formula & system & theory & remark & shortest bond from adsorbate C to surface Ta [Å] \\
\hline
MgCp2 adsorbed on bare cubic TaN(100), distorted & molecular adsorption, coverage 0.65 nm⁻² & rev-vdW-DF2 & partly dissociated, with a bond stretched by over 18%; the thin slab distorts; the surface is metastable, as it has a lower form & 2.30 \\